Calculated properties

crystal	symmetry	case	functional	result
Cd3Se2Te	Imm2, No. 44	Bi_Se, 1 of 10 replaced	MACE-MPA-0+D3(BJ) (machine-learned potential)	energy of substitution 1.87 eV
(100) CoPt2 surface	I4/mmm, No. 139	d_slab = 4.0 Å	vdW-DF-cx	density of states within about 0.2 eV of the Fermi energy 1.448 states/eV per atom; spin polarisation in the vicinity of the Fermi level -57.11 %; largest single-site spin moment (m_max) 2.096 μ_B